Calculated properties

compound  space group  case  experiment  functional  remark  result
Ru5IrTa2Si4  I4/mmm  -  -  OFR2  -  volume per atom 13 Å3/atom
(11-20) BaKSb surface  P6_3/mmc  8.9 Å thick  -  r2SCAN  -  EA 2.4 eV
zinc oxide (ZnO)  I4/m  (110)-oriented surface, 11.6 Å thick  -  HSE06  -  average nearest-neighbor distance 1.909 Å; slab thickness between the outermost nuclei 9.558 Å; shortest interatomic distance 1.887 Å
LuCoH3  Cmcm  (100) surface, 7.1 Å film  -  HSE06  -  calculated bandgap energy 0.7 eV
aluminum vanadate (AlVO4)  Cmcm  -  -  GW (G0W0 from HSE06)  -  calculated bandgap energy 5.8 eV
Cu4Pt5  P1  substitutional Zn impurity at the Cu site (site 1 of 4), on 1 of 16 sublattice sites  -  r2SCAN  -  DOS near EF (about ±0.4 eV) 0.732 states/eV per atom
Ir5Sr2Ge4  Fmmm  neutral Sr-site vacancy, supercell size: 33 atoms  -  r2SCAN  -  average outward breathing displacement of the defect's nearest neighbours -0.045 Å; max. displacement of host atoms 0.351 Å
Co3Mo4  P6/mmm  -  -  HSE06  -  formation energy 0.4 eV/atom
SrAuAg  Pnma  Ca substituting for Sr, 1 in 8  -  r2SCAN+SOC  -  DOS near EF (about ±0.4 eV) 0.328 states/eV per atom
NiPdF6  R-3  substitutional Cu impurity at the Ni site, on 1 of 4 sublattice sites  -  SCAN+rVV10  -  net μ_spin per cell 7 Bohr magnetons; largest local spin magnetic moment μ_spin 1.704 Bohr magnetons
YLaNa2Te2S2  P2/m  -  -  vdW-DF2  -  formation energy -1.7 eV/atom
dihafnium sulfide (Hf2S)  P6_3/mmc  -  -  OFR2  -  DOS near EF (about ±0.4 eV) 0.461 states/eV per atom
(11-20) Ag2KRbTe2 surface  P-3m1  11.8 Å thick  -  HSE06  -  average nearest-neighbor distance 2.964 Å; slab thickness between the outermost nuclei 10.01 Å; shortest interatomic distance 2.632 Å
ferric oxide (Fe2O3)  R-3c  -  -  PBEsol  -  a-axis lattice constant 4.711 Å; unit-cell parameter c 13.21 Å
SnCs2Cl2I2  I4/mmm  -  band gap = 2.62 eV  HSE12s  -  calculated bandgap energy 2.1 eV
Al2Hf8C3N3  P-3m1  neutral N-site vacancy (site 1 of 2), 48-site supercell, all Δμ = 0 relative to the elemental phases  -  r2SCAN  doubtful  formation energy E_f 3.7 eV
(100) Mo4W2Nb surface  I4mm  7.9 Å thick  -  r2SCAN+SOC  doubtful: it includes the strain energy of another functional's geometry  surface energy σ 3.7 J/m²
(100) In2AuBaGe surface  I4mm  4.7 Å thick  -  PBEsol  -  surface energy σ 0.7 J/m²
NiNb2Si2  C2/m  -  -  BEEF-vdW  -  volume per atom 14 Å3/atom
Ca2Au2Zn  P4/mbm  (100) surface, 3.7 Å film  -  MS0  doubtful: it includes the strain energy of another functional's geometry  surface energy σ 0.8 J/m²
Mg4Hf3ZrCu3AgIn4  R3m  -  -  PET-OMAD-S (machine-learned potential)  -  polycrystalline shear wave velocity 1.823 km/s; Debye temperature from elastic wave velocities 229.8 K
(001) ordered Mg0.5Zn0.5S surface  Pnma  6.9 Å thick  -  PBEsol  -  ionisation energy 6.3 eV
ZnCu5Pt2  Pbam  substitutional Mn impurity at the Cu site (site 3 of 3), on 1 of 20 sublattice sites  -  HLE17  -  DOS near EF (about ±0.4 eV) 0.223 states/eV per atom; spin polarisation in the vicinity of the Fermi level -9.35 %; net μ_spin per cell 4.557 Bohr magnetons; largest local spin magnetic moment μ_spin 4.181 Bohr magnetons
Al9Ni2Sr  P6/mmm  substitutional Cu impurity at the Ni site, on 1 of 12 sublattice sites  -  PBEsol  -  DOS near EF (about ±0.4 eV) 0.357 states/eV per atom
(10-11) Sn3Pt2 surface  R-3c  5.6 Å thick  -  PBEsol  -  vacuum work function 4.5 eV
nickel monoaluminide (NiAl)  P-3m1  substitutional In impurity at the Al site (next to 9 Al and 3 Ni), on 1 of 27 sublattice sites  -  PBEsol  -  substitution energy E_sub 1.4 eV
Cs2Na3Br5  C2/m  -  -  HSE06  -  volume per atom 36 Å3/atom
Ti2VCN2  I4/mmm  Mo substituting for V, 1 in 5  -  BLYP  -  DOS near EF (about ±0.4 eV) 0.449 states/eV per atom
ordered Sn0.5Ge0.25Si0.25  P6_3mc  -  -  optB86b-vdW  -  DOS near EF (about ±0.4 eV) 0.231 states/eV per atom
Al4Ni3Ru2Ti  P4mm  -  -  PBEsol  -  DOS near EF (about ±0.2 eV) 0.556 states/eV per atom; shear modulus (VRH average) 95.00 GPa; VRH Young's modulus 244.2 GPa; single-crystal elastic constant C11 290.7 GPa; single-crystal elastic constant C12 135.7 GPa; single-crystal elastic constant C13 142.8 GPa
(100) CoTiGe2 surface  P4/nmm  5.5 Å thick  -  optPBE-vdW  -  DOS near EF (about ±0.2 eV) 0.812 states/eV per atom
Rh3Ir3Sc2B4  P2/m  substitutional Pt impurity at the Rh site (site 1 of 3), on 1 of 6 sublattice sites  -  HSE06  -  DOS near EF (about ±0.4 eV) 0.237 states/eV per atom